Computed values

Within WC, FeSbTe (#14) (remark: doubtful) is found to have an electron effective mass of 2.83 electron masses.
Within r²SCAN, Cs2InH4F (#123) is found to have an electron effective mass of 0.48 electron masses.
Within HSEsol, a sheet of Sn4Se3Te (remark: doubtful) is found to have an electron effective mass of 0.10 electron masses.
BaSrZrTiO6 (F-43m) (+4.5% uniaxial strain along [001], other dimensions held) was studied in GGA-PBEsol, where its electron effective mass equals 0.62 electron masses.
Ga2Te5 (I4/m) was studied in HSE06, where its electron effective mass equals 0.20 electron masses.
CaTlInPbCl6 (#146) was studied in r²SCAN, where its electron effective mass equals 1.21 electron masses.
K3Li2Nb5O15 (potassium lithium niobium oxide) (#127) was studied in HSE06, where its electron effective mass equals 0.51 electron masses.
Ga3BP4 (#121) (at a pressure of 12 GPa) was studied in GLLB-SC, where its electron effective mass equals 0.31 electron masses.
SnGe2Br6 (C2/m) was studied in LDA, where its electron effective mass equals 0.35 electron masses.
Within EV93, C18H16Cl2N4Pd (P-1) (at 1 GPa) (remark: doubtful) is found to have an electron effective mass of 9.12 electron masses.
Within r²SCAN, SrGa2P2 (strontium gallium phosphide) (#194) is found to have an electron effective mass of 0.33 electron masses.
HgAt2 (I-42d) was studied in HSE06, where its electron effective mass equals 0.23 electron masses.
MgZn7O8 (magnesium zinc oxide) (#156) was studied in r²SCAN, where its electron effective mass equals 0.22 electron masses.
Within r²SCAN, Cs2TeCl4Br2 (#139) is found to have an electron effective mass of 0.58 electron masses.
CaC4O4 (#141) (uniaxially strained by -1.6% along [100]) was studied in GGA-PBEsol, where its electron effective mass equals 2.10 electron masses.
CaPbCl4 (calcium lead chloride) (#12) was studied in r2SCAN-L, where its electron effective mass equals 1.01 electron masses.
C3H6N8 (#2) was studied in HSE06+D3(BJ), where its electron effective mass equals 3.46 electron masses.
InSbS3 (#156) (at the lattice parameters of InSbSe3) was studied in HSE06+D3(BJ), where its electron effective mass equals 0.28 electron masses.
SrTa2O6 (C2/m) (+1.5% biaxial strain in the (100) plane) was studied in GLLB-SC, where its electron effective mass equals 1.43 electron masses.
In3Sc2N5 (indium scandium nitride) (#12) (uniaxially strained by +1% along [001]) was studied in r²SCAN, where its electron effective mass equals 0.20 electron masses.
Within HSE06, CdZn4S2Se3 (Imm2) (-3% biaxial strain in the (100) plane) is found to have an electron effective mass of 0.16 electron masses.
Within r²SCAN, SrZrO3 (strontium zirconium oxide) (#63) (shear strain of +1.8% between the [100] and [001] directions) is found to have an electron effective mass of 0.62 electron masses.
Within r2SCAN+D3(BJ), C8H7BrO2 (P-1) (-1% biaxial strain in the (001) plane) (remark: doubtful) is found to have an electron effective mass of 6.17 electron masses.
LaCsSe2 (lanthanum cesium selenide) (#166) was studied in GGA-PBEsol, where its electron effective mass equals 0.55 electron masses.
orthorhombic FeS2 (uniaxially strained by +1.2% along [010]) was studied in TPSS, where its electron effective mass equals 1.58 electron masses.
Mg4CdSe2Te3 (R3m) was studied in r²SCAN, where its electron effective mass equals 0.21 electron masses.
K2TaNbO6 (Cm) (+2% uniaxial strain along [001], other dimensions held) was studied in r2SCAN+D3(BJ)-ATM, where its electron effective mass equals 0.68 electron masses.
ZrTiO4 (zirconium titanium oxide) (#113) (+2% axial strain along [001] at fixed cross-section) was studied in TASK, where its electron effective mass equals 4.34 electron masses.
Within r2SCAN+rVV10, SbAlCl6 (#12) is found to have an electron effective mass of 5.22 electron masses.
KNbO3 (Pm-3m) (at 16 GPa) was studied in MVS, where its electron effective mass equals 0.40 electron masses.
Within r²SCAN, As2TeO6 (#64) is found to have an electron effective mass of 0.56 electron masses.
Within r2SCAN+D3(BJ), C5H10N2Te2 (C2/c) (at 2 GPa) is found to have an electron effective mass of 1.41 electron masses.